We ran GGA-PBEsol on BaO6BrCl [Cc] (+2.4% biaxial strain in the (010) plane) (remark: doubtful) and found that its electron effective mass m* is 1.72 m_e.